DFT results

[PBEsol] Fe5Co3 in Im-3m: cell parameter a = 5.604 Å, density = 8.605 g/cc, mean nearest-neighbour distance = 2.427 Å, shortest Fe nearest-neighbour distance = 2.427 Å, largest Fe–ligand distance in the first coordination shell = 2.427 Å
[PBE] CdF2 (cadmium fluoride) in P42/mnm, +2.4% biaxial strain in the (001) plane, other dimensions held (remark: doubtful): orientationally averaged effective hole mass (harmonic average) = 1.614 m_0
[PET-OMat-S (machine-learned potential)] MgIn3 in Pm-3m: lowest optical phonon frequency at Γ (imaginary shown as negative) = 60.67 cm-1
[WC+SOC] ZrSnSe4, free-standing 2D crystal, on the lattice of ZrSnS4: D(E) averaged from about 0.2 eV below to about 0.2 eV above EF = 0.193 states/eV per atom